First-principles data

r2SCAN+rVV10 predicts that a substrate-free Hf₀.₅Zr₀.₅O₂ film with a thickness of 5 cation layers, cut parallel to the (111) plane of the polar Pca21 crystal (P_s along c, interleaved Hf and Zr atomic layers, double-sided H₂O adsorption, 5 per side per 45 Å² cell) (remark: not checked against measurements) has an average Bader charge of H₂O coordinated to 1 cation on the positively polarized surface of -0.02 e.